Simulation summary

crystal & symmetry & method & result \\
\hline
MgRh$_2$Bi & I4/mmm, #139 & r²SCAN & PDOS(E$_F$) of rhodium 4d orbitals per eV per atom of Rh 0.33; PDOS(E$_F$) of bismuth 6s orbitals per eV per atom of Bi 0.026; PDOS(E$_F$) of bismuth 6p orbitals per eV per atom of Bi 0.21 \\
Ni$_3$AgZn$_4$ & R$\bar{3}$m, #166 & r²SCAN & PDOS(E$_F$) of nickel 3d orbitals per eV per atom of Ni 0.67; PDOS(E$_F$) of silver 4d orbitals per eV per atom of Ag 0.071; PDOS(E$_F$) of zinc 3d orbitals per eV per atom of Zn 0.010 \\
InCr$_2$Se$_4$ & Fd$\bar{3}$m, #227 & r²SCAN & PDOS(E$_F$) of indium 5s orbitals per eV per atom of In 0.10; PDOS(E$_F$) of indium 5p orbitals per eV per atom of In 0.17; PDOS(E$_F$) of chromium 3d orbitals per eV per atom of Cr 0.55; PDOS(E$_F$) of selenium 4p orbitals per eV per atom of Se 0.15 \\
NiIr4CuGa2 & P4/mmm & r²SCAN & PDOS(E$_F$) of nickel 3d orbitals per eV per atom of Ni 0.53; PDOS(E$_F$) of iridium 5d orbitals per eV per atom of Ir 0.57; PDOS(E$_F$) of copper 3d orbitals per eV per atom of Cu 0.42; PDOS(E$_F$) of gallium 4s orbitals per eV per atom of Ga 0.020; PDOS(E$_F$) of gallium 4p orbitals per eV per atom of Ga 0.098 \\
GdPt$_3$ & Pm$\bar{3}$m, #221 & r²SCAN & PDOS(E$_F$) of gadolinium 5d orbitals per eV per atom of Gd 0.25; PDOS(E$_F$) of gadolinium 4f orbitals per eV per atom of Gd 0.010; PDOS(E$_F$) of platinum 5d orbitals per eV per atom of Pt 0.72 \\
La3Zn4Ga4 & Immm & r²SCAN & PDOS(E$_F$) of lanthanum 5d orbitals per eV per atom of La 0.98; PDOS(E$_F$) of lanthanum 4f orbitals per eV per atom of La 0.084; PDOS(E$_F$) of zinc 3d orbitals per eV per atom of Zn 0.013; PDOS(E$_F$) of gallium 4s orbitals per eV per atom of Ga 0.018; PDOS(E$_F$) of gallium 4p orbitals per eV per atom of Ga 0.43 \\
CsPaOsO$_6$ & Imma, #74 & r²SCAN & PDOS(E$_F$) of protactinium 6d orbitals per eV per atom of Pa 0.15; PDOS(E$_F$) of protactinium 5f orbitals per eV per atom of Pa 0.33; PDOS(E$_F$) of osmium 5d orbitals per eV per atom of Os 2.28; PDOS(E$_F$) of oxygen 2p orbitals per eV per atom of O 0.35 \\
Cs3Na2LaF9 & P-3m1 & r²SCAN & PDOS(E$_F$) of lanthanum 5d orbitals per eV per atom of La 0.002; PDOS(E$_F$) of lanthanum 4f orbitals per eV per atom of La 0.009; PDOS(E$_F$) of fluorine 2p orbitals per eV per atom of F 0.75 \\
EuSeO$_4$ & Cmcm, #63 & r²SCAN & PDOS(E$_F$) of europium 5d orbitals per eV per atom of Eu 0.002; PDOS(E$_F$) of europium 4f orbitals per eV per atom of Eu 1.40; PDOS(E$_F$) of selenium 4p orbitals per eV per atom of Se 0.002; PDOS(E$_F$) of oxygen 2p orbitals per eV per atom of O 0.005 \\
Ca3Cu6As5 & Pmmn & r²SCAN & PDOS(E$_F$) of calcium 3d orbitals per eV per atom of Ca 0.14; PDOS(E$_F$) of copper 3d orbitals per eV per atom of Cu 0.15; PDOS(E$_F$) of arsenic 4s orbitals per eV per atom of As 0.020; PDOS(E$_F$) of arsenic 4p orbitals per eV per atom of As 0.44 \\
IrPdP & P4/nmm & r²SCAN & PDOS(E$_F$) of iridium 5d orbitals per eV per atom of Ir 0.090; PDOS(E$_F$) of palladium 4d orbitals per eV per atom of Pd 0.19; PDOS(E$_F$) of phosphorus 3p orbitals per eV per atom of P 0.12 \\
Pt$_5$GaBi & P4/mmm, #123 & r²SCAN & PDOS(E$_F$) of platinum 5d orbitals per eV per atom of Pt 0.32; PDOS(E$_F$) of gallium 4s orbitals per eV per atom of Ga 0.016; PDOS(E$_F$) of gallium 4p orbitals per eV per atom of Ga 0.16; PDOS(E$_F$) of bismuth 6s orbitals per eV per atom of Bi 0.11; PDOS(E$_F$) of bismuth 6p orbitals per eV per atom of Bi 0.071 \\
Hf$_2$Ti$_3$As$_2$ & C2/m, #12 & r²SCAN & PDOS(E$_F$) of hafnium 5d orbitals per eV per atom of Hf 0.55; PDOS(E$_F$) of titanium 3d orbitals per eV per atom of Ti 0.99; PDOS(E$_F$) of arsenic 4s orbitals per eV per atom of As 0.008; PDOS(E$_F$) of arsenic 4p orbitals per eV per atom of As 0.062 \\
Y$_4$Ag$_3$Au & P4/mmm, #123 & r²SCAN & PDOS(E$_F$) of yttrium 4d orbitals per eV per atom of Y 0.73; PDOS(E$_F$) of silver 4d orbitals per eV per atom of Ag 0.055; PDOS(E$_F$) of gold 5d orbitals per eV per atom of Au 0.068 \\
Sr$_3$In$_7$Ga$_2$ & Cmmm, #65 & r²SCAN & PDOS(E$_F$) of strontium 4d orbitals per eV per atom of Sr 0.42; PDOS(E$_F$) of indium 5s orbitals per eV per atom of In 0.088; PDOS(E$_F$) of indium 5p orbitals per eV per atom of In 0.34; PDOS(E$_F$) of gallium 4s orbitals per eV per atom of Ga 0.033; PDOS(E$_F$) of gallium 4p orbitals per eV per atom of Ga 0.25 \\
YRuGe$_2$ & P2$_1$/m, #11 & r²SCAN & PDOS(E$_F$) of yttrium 4d orbitals per eV per atom of Y 0.43; PDOS(E$_F$) of ruthenium 4d orbitals per eV per atom of Ru 0.34; PDOS(E$_F$) of germanium 4s orbitals per eV per atom of Ge 0.037; PDOS(E$_F$) of germanium 4p orbitals per eV per atom of Ge 0.19 \\
Mg$_5$Pd$_6$Sb & Cmmm, #65 & r²SCAN & PDOS(E$_F$) of palladium 4d orbitals per eV per atom of Pd 0.22; PDOS(E$_F$) of antimony 5s orbitals per eV per atom of Sb 0.088; PDOS(E$_F$) of antimony 5p orbitals per eV per atom of Sb 0.57 \\
BaNi2Al2 & P4/nmm & r²SCAN & PDOS(E$_F$) of barium 5d orbitals per eV per atom of Ba 0.47; PDOS(E$_F$) of nickel 3d orbitals per eV per atom of Ni 0.57; PDOS(E$_F$) of aluminum 3p orbitals per eV per atom of Al 0.43 \\
RhSi4As4 & P1 & r²SCAN & PDOS(E$_F$) of rhodium 4d orbitals per eV per atom of Rh 0.62; PDOS(E$_F$) of silicon 3p orbitals per eV per atom of Si 0.19; PDOS(E$_F$) of arsenic 4s orbitals per eV per atom of As 0.075; PDOS(E$_F$) of arsenic 4p orbitals per eV per atom of As 0.13 \\
Hf$_4$GeSi & I422, #97 & r²SCAN & PDOS(E$_F$) of hafnium 5d orbitals per eV per atom of Hf 0.47; PDOS(E$_F$) of germanium 4s orbitals per eV per atom of Ge 0.013; PDOS(E$_F$) of germanium 4p orbitals per eV per atom of Ge 0.079; PDOS(E$_F$) of silicon 3p orbitals per eV per atom of Si 0.093 \\
ZrAsP & Pnma, #62 & r²SCAN & PDOS(E$_F$) of zirconium 4d orbitals per eV per atom of Zr 0.16; PDOS(E$_F$) of arsenic 4s orbitals per eV per atom of As 0.013; PDOS(E$_F$) of arsenic 4p orbitals per eV per atom of As 0.054; PDOS(E$_F$) of phosphorus 3p orbitals per eV per atom of P 0.067 \\
CaAg$_2$Au$_4$Ge & R$\bar{3}$m, #166 & r²SCAN & PDOS(E$_F$) of calcium 3d orbitals per eV per atom of Ca 0.33; PDOS(E$_F$) of silver 4d orbitals per eV per atom of Ag 0.043; PDOS(E$_F$) of gold 5d orbitals per eV per atom of Au 0.050; PDOS(E$_F$) of germanium 4s orbitals per eV per atom of Ge 0.062; PDOS(E$_F$) of germanium 4p orbitals per eV per atom of Ge 0.28 \\
SrCaBi & P4/nmm, #129 & r2SCAN+rVV10 & PDOS(E$_F$) of strontium 4d orbitals per eV per atom of Sr 0.16; PDOS(E$_F$) of calcium 3d orbitals per eV per atom of Ca 0.078; PDOS(E$_F$) of bismuth 6s orbitals per eV per atom of Bi 0.009; PDOS(E$_F$) of bismuth 6p orbitals per eV per atom of Bi 0.052 \\
Hf2ZnGe & P21/m & r²SCAN & PDOS(E$_F$) of hafnium 5d orbitals per eV per atom of Hf 0.83; PDOS(E$_F$) of zinc 3d orbitals per eV per atom of Zn 0.026; PDOS(E$_F$) of germanium 4s orbitals per eV per atom of Ge 0.009; PDOS(E$_F$) of germanium 4p orbitals per eV per atom of Ge 0.079 \\
La2YScP4 & P2/m & r²SCAN & PDOS(E$_F$) of lanthanum 5d orbitals per eV per atom of La 0.068; PDOS(E$_F$) of lanthanum 4f orbitals per eV per atom of La 0.018; PDOS(E$_F$) of yttrium 4d orbitals per eV per atom of Y 0.053; PDOS(E$_F$) of scandium 3d orbitals per eV per atom of Sc 0.052; PDOS(E$_F$) of phosphorus 3p orbitals per eV per atom of P 0.063 \\
LaZrTe3 & C2/m & r2SCAN+rVV10 & PDOS(E$_F$) of lanthanum 5d orbitals per eV per atom of La 0.28; PDOS(E$_F$) of lanthanum 4f orbitals per eV per atom of La 0.047; PDOS(E$_F$) of zirconium 4d orbitals per eV per atom of Zr 0.69; PDOS(E$_F$) of tellurium 5s orbitals per eV per atom of Te 0.002; PDOS(E$_F$) of tellurium 5p orbitals per eV per atom of Te 0.068 \\
Zr$_6$FeSe$_2$ & P$\bar{6}$2m, #189 & r²SCAN & PDOS(E$_F$) of zirconium 4d orbitals per eV per atom of Zr 0.61; PDOS(E$_F$) of iron 3d orbitals per eV per atom of Fe 0.60; PDOS(E$_F$) of selenium 4p orbitals per eV per atom of Se 0.047 \\
Y$_2$Pd$_6$P$_3$ & P$\bar{6}$2m, #189 & r²SCAN & PDOS(E$_F$) of yttrium 4d orbitals per eV per atom of Y 0.49; PDOS(E$_F$) of palladium 4d orbitals per eV per atom of Pd 0.27; PDOS(E$_F$) of phosphorus 3p orbitals per eV per atom of P 0.34 \\
Y$_3$In$_5$ & Cmcm, #63 & r²SCAN & PDOS(E$_F$) of yttrium 4d orbitals per eV per atom of Y 0.74; PDOS(E$_F$) of indium 5s orbitals per eV per atom of In 0.032; PDOS(E$_F$) of indium 5p orbitals per eV per atom of In 0.27 \\
Cu$_2$Au$_8$Ga & C2/m, #12 & r²SCAN & PDOS(E$_F$) of copper 3d orbitals per eV per atom of Cu 0.11; PDOS(E$_F$) of gold 5d orbitals per eV per atom of Au 0.079; PDOS(E$_F$) of gallium 4s orbitals per eV per atom of Ga 0.15; PDOS(E$_F$) of gallium 4p orbitals per eV per atom of Ga 0.39 \\
Mg2IrGa3 & P63/mmc & r²SCAN & PDOS(E$_F$) of iridium 5d orbitals per eV per atom of Ir 0.48; PDOS(E$_F$) of gallium 4s orbitals per eV per atom of Ga 0.055; PDOS(E$_F$) of gallium 4p orbitals per eV per atom of Ga 0.37 \\
LaAg$_6$Zn$_2$ & P4/mmm, #123 & r²SCAN & PDOS(E$_F$) of lanthanum 5d orbitals per eV per atom of La 1.34; PDOS(E$_F$) of lanthanum 4f orbitals per eV per atom of La 0.11; PDOS(E$_F$) of silver 4d orbitals per eV per atom of Ag 0.043; PDOS(E$_F$) of zinc 3d orbitals per eV per atom of Zn 0.013 \\